{"compound": "h-BN", "system": "missing boron atom (v_B), at the measured lattice, charge -2, spin 1/2, about Cs symmetry, nucleus: B with 3 N at 1.43 to 1.45 Å, 3.78 Å from the atom with the most spin, mean of 2 alike", "method": "r2SCAN on HSE06 geometries", "¹¹B quadrupolar coupling constant CQ [MHz]": 3.72, "atomic spin population (Voronoi partitioning) [electrons]": 0.002}